Calculated properties

Crystal & Space group & System & Method & Theoretical Eg (direct) [eV] \\
\hline
HfNb2O7 & Pa-3 & at 2 GPa & r²SCAN & 4.366 \\